Simulation summary

According to HSE06, In on Si's site next to S on Si's site in diamond cubic Si (space group Fd-3m) (charge 0, spin 1/2, about C3v symmetry, nucleus: Si with 4 Si at 2.35 to 2.37 Å, 3.76 Å from the atom with the most spin, mean of 6 alike) (remark: probably depends on the cell's size; the isotropic part lacks core polarization) has an isotropic ²⁹Si hyperfine parameter A_iso of -18.8 MHz and a ²⁹Si dipolar hyperfine coupling T (A∥ = a_iso + 2T) of -0.97 MHz.
At the r2SCAN on HSE06 geometries level, C on Si's site next to Mg on Si's site in 4H-SiC (space group P63mc) (4H polytype, charge -1, spin 1/2, on the quasi-cubic site of Si and the quasi-cubic site of Si, about C1 symmetry, nucleus: Si with 4 C at 1.87 to 1.92 Å, 4.29 Å from the atom with the most spin) (remark: the isotropic part lacks core polarization) shows an isotropic ²⁹Si hyperfine parameter A_iso of -6.41 MHz and a ²⁹Si dipolar hyperfine coupling T (A∥ = a_iso + 2T) of -3.37 MHz.